Calculated properties

When HN(CH3)2/TaSi2(10-12) (Si-terminated) is calculated with rev-vdW-DF2, the shortest bond from adsorbate N to surface Si is 2.05 Å and the longest C-N bond length within the adsorbate is 1.49 Å.
When SiCl2N(CH3)2 on Co/Si-terminated CoSi(100) is calculated with rev-vdW-DF2, the shortest bond from adsorbate N to surface Si is 2.01 Å, the shortest bond from adsorbate Si to surface Co is 2.18 Å, the shortest bond from adsorbate Si to surface Si is 2.75 Å, the shortest bond from adsorbate Cl to surface Co is 2.45 Å, the longest C-N bond length within the adsorbate is 1.49 Å and the N-Si bond length within the adsorbate is 1.89 Å.